Calculated properties

the reaction Co(acac)2* → Co(acac)* + acac* on Co/Si-terminated CoSi(100) precovered with 10.2 H per nm², 1.56 nm² cell, acac: acetylacetonate / harmonic transition-state theory on r²SCAN+rVV10//rev-vdW-DF2 (remark: the same calculation in rev-vdW-DF2 missed its lab check on clean surfaces' barriers; the energy of spin polarization is rev-vdW-DF2's; DFT didn't follow the whole path; the slab's lower magnetic state isn't used; may be too fast, as any rise to the separated fragments isn't counted; may be off by tenths of an eV, from the treatment of spin; may be bound too weakly, as this method favours another spin) / log10 k_fwd (s⁻¹) at 200 °C: -4.7 / log10 k_fwd (s⁻¹) at 300 °C: -1.3 / log10 k_fwd (s⁻¹) at 400 °C: 1.0
Si on C's site near the interface of nitrided SiO2 on the polar faces of 4H-SiC, 0.7 Å into the 4H-SiC from interface 1, the Si face, (0001), of 4H-SiC against nitrided SiO2, at a site bonded to 4 Si / HISS (remark: one site in one model; includes a wider rearrangement of the stack; the same calculation in HSE06 missed its lab check) / U_eff (q = +1): 1.58 eV
alpha-cristobalite SiO2 (101) surface carrying 4.9 × 10¹⁴ single silanols/cm², band of the O-H stretch of weakly hydrogen-bonded OH bonded to Hf and Si (one mode per cell) at the reacting site after the step O-HfCl3* + H2Se → O-HfCl2(SeH)* + HCl (earlier: HfCl4 binds at O-H and loses Cl as HCl), cell covering 1.6 square nanometres / rev-vdW-DF2 (remark: such values missed their lab check in r2SCAN+rVV10; the product may have lower forms) / harmonic frequency: 3421 1/cm
hydroxylated α-Al2O3(0001) surface (15.3 bridging OH nm⁻²), reaction O-Al(OiPr)2* + H2O → O-Al(OH)(OiPr)* + iPrOH (co-reactant's ligand exchange; following O-H* + Al(OiPr)3 → O-Al(OiPr)2* + iPrOH; the grafted Al is bonded to one O and two OH of the surface), cell cross-section 1.37 nm² parallel to the surface / transition-state theory on ωB97M-V//r²SCAN+rVV10 (remark: r2SCAN+rVV10 missed its lab check on barriers; the products lie above the transition state) / log rate (base 10, s⁻¹ per free site) with the gas at 1 Torr as the initial state, at 100 °C: 5.0 / log rate (base 10, s⁻¹ per free site) with the gas at 1 Torr as the initial state, at 200 °C: 4.3 / log rate (base 10, s⁻¹ per free site) with the gas at 1 Torr as the initial state, at 300 °C: 3.8 / log rate (base 10, s⁻¹ per free site) with the gas at 1 Torr as the initial state, at 400 °C: 3.5 / log10 of the surface reaction rate constant in s⁻¹, starting from the adsorbed state, at 100 °C: 7.8 / log10 of the surface reaction rate constant in s⁻¹, starting from the adsorbed state, at 200 °C: 8.8
reaction Al(C2H5)3* → Al(C2H5)2* + C2H5* on Al-terminated RuAl(100) precovered with 1.9 dmbd per nm², 1.61 nm² cell, dmbd: 2,3-dimethylbutadiene / harmonic transition-state theory on rev-vdW-DF2 (remark: this method missed its lab check on clean surfaces' barriers; the layer rearranges into a higher form than its reference, and a lower one may exist; may be too fast, as any rise to the separated fragments isn't counted) / log10 k_fwd (s⁻¹) at 200 °C: -1.9 / log10 k_fwd (s⁻¹) at 300 °C: 0.9 / log10 k_fwd (s⁻¹) at 400 °C: 2.8 / log10 of the reactive uptake coefficient at 300 °C, excluding site blocking by the layer: -12.1
SiHCl3(ads) → SiHCl2(ads) + Cl(ads) on Si-terminated NbSi2(10-12), N(CH3)2-precovered at 3.9 nm⁻², 1.53 nm² of surface per periodic cell / RPBE//rev-vdW-DF2 (remark: the surface itself rearranges; the layer rearranges into a higher form than its reference, and a lower one may exist; the barrier may be too low, as DFT didn't follow the whole path) / reverse Ea relative to isolated adsorbed products: 0.71 eV
reaction RhO(Cp)* → Rh(Cp)* + O* on Rh(100) / harmonic transition-state theory on RPBE//rev-vdW-DF2 (remark: a bond is so stretched that an adsorbate may be little more than its pieces; the barrier may be far too high, as the path may not begin at the reactant's lowest pose) / log10 k_fwd (s⁻¹) at 200 °C: 4.0 / log10 k_fwd (s⁻¹) at 300 °C: 5.5 / log10 k_fwd (s⁻¹) at 400 °C: 6.5
step NH2* + O* → NH* + OH* on the C54 TiSi2(131) surface terminated by Si/Ti (setting a < b < c) / optB88-vdW//rev-vdW-DF2 (remark: not checked against measurements) / ΔEr (each adsorbed species calculated separately): 0.24 eV
gaseous SiCl(OMe), name: chloro(methoxo)silicon / binary-encounter-Bethe (BEB) theory on G0W0 levels//ωB97X-D3(BJ) (remark: not checked against measurements) / electron kinetic energy at the ionisation cross-section peak (E_peak): 72 eV
the gas-phase ligand exchange Pt(CH3)3Cp + BH3 → PtH(CH3)2Cp + BH2CH3 / transition-state theory with Eckart tunneling on PBE0-D3(BJ)//ωB97X-D3(BJ) (remark: not checked against measurements) / log10 of the high-pressure-limit rate constant (cm³ molecule⁻¹ s⁻¹) at 400 °C: -17.9
gas-phase reaction In(iPr-amd) + H2O → In(OH) + HiPr-amd, iPr-amd: N,N'-diisopropylacetamidinato / transition-state theory on CCSD(T)//PBE0-D3(BJ) (remark: not checked against measurements; the saddle lies below the separated products; the reactants first form a complex; the barrier from the reactants' complex may be much higher) / decadic logarithm of the rate per molecule (s⁻¹) at T = 400 °C with 100 Pa of the co-reactant: 2.9
clean hexagonal La2O3(0001), C atom (in C2H5S; bonded to 2 H, C and S) of reacted EtSH (split into C2H5S (on La) and H (on O)), coverage 0.83 × 10¹⁴ cm⁻² / PBEsol ΔSCF on r²SCAN+rVV10 geometries (remark: not checked against measurements; other products may be lower; a little less sure, as it converged slowly) / C 1s core-level shift vs. C bonded to 2 H, C and S in gas-phase EtSH: -2.06 eV
Y,W-codoped polar orthorhombic ZrO2 (Pca2₁) with 6.25% Y and 3.12% W on the cation sites, mechanically free, single Zr29Y2WO64 SQS, monodomain, long axis as 1, polarization as 3, sign of P taken from the fluorite reference / hybrid DFT (HSE06) (remark: not checked against measurements) / e33: -1.59 C m⁻² / e31: -2.49 C m⁻² / e32: -1.97 C m⁻² / e15: -0.38 C m⁻² / e24: 0.61 C m⁻²
rhombohedral lanthanum aluminium oxide (R-3c), point defect N_O, net magnetization 1 μB (q = +2), 2 μB (q = +1), metastable geometry for q = +1 / HISS (remark: one charge is never the lowest (negative U); from an extrapolated curve; such values missed their lab check) / structural relaxation energy of the q = +1 state from the atomic positions of the q = +2 state: 1.56 eV / Huang-Rhys parameter for charge state +1, from the relaxed geometry of charge state +2: 56
bare Mo(110), loss peak (mostly the C-H stretch of CH3 bonded to N; the lower in wavenumber of 2 such) in the infrared difference spectrum (after less before, reacting groups only, field normal to the surface, 20 cm-1 line width) of the step NMe2* → NMe* + CH3* (earlier: NMe2 is adsorbed alone), 1.1 nm² cell / r²SCAN+rVV10 (remark: such values missed their lab check in r2SCAN+rVV10; the product may have lower forms) / harmonic frequency: 2866 1/cm
Mn diffusion along the Cu(111)/N-terminated WC-type TaN(0001) coincidence interface, 4:3 heterointerface supercell, azimuthal angle 30°, misfit strain of -0.6% and -0.6% accommodated in TaN / DFT (r2SCAN) (remark: this method missed its lab check; an idealized interface) / ΔE_sub of Mn relative to the most stable Mn state there: 0.00 eV / energy of the Mn_Cu–V_Cu pair relative to the most stable Mn state there: 0.30 eV
amorphous In-Ga-Zn-O (In:Ga:Zn = 2:1:1), Zn atom (bonded to 6 O at 2.07 to 2.21 Å), undefected host, quenched structure no. 8 / DFT (r2SCAN) (remark: such values missed their lab check; a learned potential made the glass) / ⁶⁷Zn quadrupole coupling constant (C_Q): 8.2 MHz / η (EFG): 0.64
a regular Si atom (as a self-trapping site) near the interface of SiO2 on Si3N4, 2.4 Å into the amorphous Si3N4 from interface 1, at a site bonded to 4 N / HISS (remark: one site in one model; the glass itself may hold the carrier; the same calculation in HSE06 missed its lab check) / thermodynamic charge-state transition energy (-1/-2) measured from the valence band top of amorphous Si3N4: 4.89 eV
diamond-cubic germanium, point defect Mn_i, at the measured lattice, charge +1, spin 2, about C3v symmetry, nucleus: Ge with 4 Ge at 2.45 to 2.53 Å and 1 Mn at 2.46 Å, 2.46 Å from the atom with the most spin / hybrid DFT (HSE06) / N↑ − N↓ in the atom's Voronoi cell: 0.002 electrons / net s-electron spin within the atom's projector augmented-wave sphere: -0.010 electrons / atomic d spin population ρd (PAW sphere): -0.004 electrons
a free-standing (100) film of 6 cation layers cut from polar orthorhombic (Pca21) ZrO2, polar axis c, 1×2 cell, bare, doped with 1 Ta for Zr and 1 N for O per 51 Å² cell, dopants in the outermost cation layer / r²SCAN on r²SCAN+rVV10 geometries (remark: not checked against measurements) / E_sol (monoclinic TaON consumed, monoclinic ZrO2 released): -0.061 eV per Ta / Δ(E_vac,near − E_vac,far) on doping (faces near to and far from the dopants): -0.28 eV
antimonselite (diantimony triselenide), point defect K_Sb, 4c Wyckoff site, 6 Se neighbors, mean distance 2.95 Å / r²SCAN+rVV10 with HSE06 band edges (remark: a further charge may be stable) / highest stable defect charge state: 0.00 e / lower end of the stable charge-state range: -2 e
monoclinic hafnium(IV) oxide (P21/c), Sn_Hf-Cu_i associate, charge +2, spin 1/2, about C1 symmetry, nucleus: Cu with 4 O at 1.90 to 1.93 Å, 1 Sn at 2.53 Å and 1 Hf at 2.56 Å, part of the defect and with the most spin / r²SCAN on HSE06 geometries (remark: transition-metal guests' couplings missed their lab check; much of the isotropic part may be the PAW potential's error; the orbital term is left out, and may be large) / copper-63 isotropic hyperfine parameter: -347 MHz
AlMo3 (Pm-3n), point defect Ta_Mo / PBEsol on r²SCAN geometries (remark: not checked against measurements) / solution energy of Ta relative to bulk Ta and bulk Mo: -0.10 eV
Si3N4(0001) (beta phase) with surface concentrations of 6.0 × 10¹⁴ F/cm² and 6.0 × 10¹⁴ NH/cm², reaction Si* + F* + CH3SH(g) → Si(SCH3)* + HF(g) at a top Si atom (originally bonded to 3 N and 1 F), simulation cell with a 1.50 nm² cross-section parallel to the surface / RPBE//r²SCAN+rVV10 (remark: not checked against measurements) / reaction energy for uptake of the ligand: 1.17 eV
first intermediate of F⁻ attack on the Ta-O bond of the Ta2O5 cluster model TaO(OH)2-OTaO(OH)2 in aqueous solution, 6 further explicit waters, etchant at 1 mol/L, a path on which the metal first binds the new group; at this point: with the bond whole and a new group other than water on the metal / B3LYP-D4/C-PCM / Ta–O(leaving group) distance: 1.985 angstrom / new Ta–F bond length: 1.996 angstrom / bond angle between the newly attached and departing groups: 87 degrees
gas-phase reaction CoCp2 + SiCl(OSiH3)3 → CoCpCl + Si(OSiH3)3(cyclo[CHCHCHCHCH]), second reactant: a molecular model of a chloride; surface modeled: silica / ωB97X-D3(BJ) / ΔS‡ (298 K, 1 bar, doublet path, vs. separated reactants): -237.3 J/(mol K) / ZPE contribution to ΔH‡ relative to the separated reactants on the doublet surface: 11.5 kJ/mol
Ga-Zn-O in the amorphous phase (Ga:Zn at. ratio 1:5), O atom (neighbours Ga at 1.92 Å (which has 4 O), Zn at 1.93 Å (4 O), Zn at 2.10 Å (4 O), Zn at 2.13 Å (4 O)), pristine, quenched model 5, 1 eV broadening, energies calibrated against the measured ZnO peak / LAK with a full core hole on r²SCAN geometries (remark: such values missed their lab check; a learned potential made the glass) / oxygen K-edge XAS onset (0.25 Mb cross-section threshold): 532.09 eV / intensity-weighted mean energy of the O K-edge absorption (528–548 eV): 538.45 eV / photon energy of the 1st of 3 absorption maxima at the oxygen K edge: 533.7 eV / position of the 2nd of 3 oxygen K-edge absorption peaks: 535.6 eV / O K-edge absorption peak energy (3rd of 3 peaks): 541.9 eV
additional He atom in a-W2N, strongest binding site per cell, averaged across cells / DFT (r2SCAN) (remark: a learned potential made the glass) / closest host-atom distance from He: 2.17 angstrom / number of nearest neighbours of He: 10.7
Ga-Zn-O in the amorphous phase (Ga:Zn at. ratio 1:1), Zn atom (bonded to 4 O at 1.89 to 2.07 Å), undefected host, quenched structure no. 6 / HSE06 on r²SCAN geometries (remark: such values missed their lab check; a learned potential made the glass) / ⁶⁷Zn quadrupole coupling constant (C_Q): -24.3 MHz
isolated Ni(ads) on biaxially strained Ru(0001) (ε = −1.5%, compressive) / DFT-PBEsol (remark: the same calculation in r2SCAN+rVV10 missed its lab check on metal adatoms) / energy of adsorption from the free atom (negative for stable adsorption): -4.684 eV
monoclinic zirconium(IV) oxide, F_O-F_i associate, charge -1, spin 1/2, on the O site with 3 Zr at a mean 2.09 Å, about C1 symmetry, nucleus: Zr with 6 O at 2.13 to 2.30 Å and 2 F at 2.31 to 2.52 Å, with the most spin / hybrid DFT (HSE06) / N↑ − N↓ in the atom's Voronoi cell: 0.525 electrons / net s-electron spin within the atom's projector augmented-wave sphere: 0.043 electrons / p contribution to the site's PAW-sphere spin magnetisation: -0.002 electrons / atomic d spin population ρd (PAW sphere): 0.399 electrons / f-orbital spin population in the atom's PAW sphere: 0.001 electrons
ligand substitution in aqueous medium ([Pt(OH)4(H2O)2] + C3H4O4 ⇄ [Pt(C3H2O4)(OH)2(H2O)2] + 2 H2O), ligand, in any protonation state: malonate / PBE0-D3(BJ)/SMD//B3LYP-D4 with no outer waters (remark: not checked against measurements, and ωB97M-V/SMD's mean absolute error on binding constants is 9.3 log units) / base-10 logarithm of the equilibrium constant at 25 °C: 10.4